Simulation summary

When Lu8Y7FeO16(O2)8 in Cm (plane: (2 0 -1)) is calculated with r2SCAN meta-GGA, the E_g(+1% in-plane strain) − E_g(unstrained) is -20 meV.